## methylated amorphous SiO2 (a model of SiOCH), with 2.8 Si-CH3 and 1.4 OH per nm², carrying the product of O-H* + Ru(EtCp)(NC4H4) → O-Ru(EtCp)* + pyrrole, reaction Ru(EtCp)* + H2 → RuH(EtCp)* + H* (with that H on an atom that held the fragment), 1.45 nm² cell
r2SCAN+rVV10 results
remark: one patch of a glass that a learned potential made; the reference surface relaxed to a lower form; the slab may have a lower form
H-O distance at the transition state (a bond that the reaction forms): 1.16 Å
Ru-H distance at the transition state (a bond that the reaction forms): 1.76 Å
H-H distance at the transition state (a bond that the reaction breaks): 1.15 Å
lower bound on the transition state's imaginary frequency: 915 cm-1
zero-point correction to the transition-state energy (relative to the separated reactants): 0.07 eV